| Compound | Symmetry | Functional | Calculated band-gap energy [eV] |
|---|---|---|---|
| SrSnF6 | #148 | M06-2X | 11.49 |